{"compound": "Si5 Sr4 Zn3", "space_group": "P6_3/mmc", "method": "r2SCAN", "V/N [Å³/atom]": 23.5}
{"compound": "CdPt3O6", "space_group": "Cmmm", "method": "r2SCAN", "LTC in the direction of easiest heat flow at 300 K from the phonon Boltzmann equation at the r2SCAN level [W m⁻¹ K⁻¹]": 52.10}
{"compound": "Bi4 Cd1 Te7", "space_group": "P-3m1", "method": "r²SCAN+rVV10", "phonon mean free path at which the normalized cumulative κ_L reaches 0.5 (BTE with r2SCAN, T = 300 K) [nm]": 20.3, "mean κ_lat at 300 K with no phonon–isotope scattering (r2SCAN phonon BTE) [W m⁻¹ K⁻¹]": 1.11, "four-phonon contribution to the total scattering rate of heat-carrying phonons at 300 K (BTE, r2SCAN) [%]": 8.2, "LTC in the direction of easiest heat flow at 300 K from the phonon Boltzmann equation at the r2SCAN level [W m⁻¹ K⁻¹]": 1.44}
{"compound": "V3C", "space_group": "P6322", "system": "(20-21) surface", "method": "r2SCAN", "workfunction [eV]": 3.74}